formula, symmetry, method, formation enthalpy [eV atom⁻¹]
PbLi2S2Se, Cmc21, PET-OMAD-S (machine-learned potential), -0.70